Computed values

Q: What does r²SCAN+D4 give for alpha-germanium selenide (space group Pnma, No. 62)?
A: The D_calc is 5.25 g cm⁻³ and the energy above the convex hull of competing phases is 18 meV per atom.
In the lab, GeSe (Pnma) shows a density of 5.6 g/cm³.

Task: estimate the HSE06 result for CaSn4Te5 (space group I4/mmm, No. 139).
Answer: average volume per atom 32.4 Å³ per atom

Q: What does r2SCAN give for Ge2O5W (space group P2_1/c, No. 14)?
A: The bulk modulus is 16 GPa.

Q: What does phonons alone in r²SCAN, at 300 K give for GeHoPt (space group Pnma, No. 62)?
A: The electron MFP at 300 K from r²SCAN is 6.2 nm.

Task: estimate the r2SCAN result for TaNb2In (space group Cmmm).
Answer: net magnetic moment μ 0.00 Bohr magnetons per atom

Q: What does AMSET without the carriers' screening of phonons (r²SCAN's bands fitted to HSE06's, with spin-orbit coupling) give for tetragonal LaVO4 (space group I41/amd)?
A: The μ_n at 900 K from AMSET is 2 cm²/(V s), the peak n-type thermoelectric power factor S²σ at 900 K from AMSET is 2.0 μW/(cm K²), the AMSET-predicted Seebeck coefficient α at 900 K for 10¹⁹ cm⁻³ electron doping is -441 μV K⁻¹, the maximum figure of merit zT under electron doping at 900 K using an assumed lattice thermal conductivity is 0.16, the AMSET electron mobility along the second-best axis at 900 K is 1 cm²/(V s) and the polar optical phonon scattering rate of electrons in the pure crystal at 900 K is 837.7 per ps.

Q: What does r2SCAN give for Fe2Mn3 (space group R-3m, No. 166)?
A: The bulk modulus is 100 GPa.

Task: estimate the r²SCAN, intrinsic part, bands filled at 300 K result for Ba3O12Ta4 (space group Im-3m, No. 229).
Answer: r2SCAN spin Hall conductivity with spin polarization parallel to the spin current 0 ħ/e S/cm and spin Hall conductivity (r2SCAN) -58 ħ/e S/cm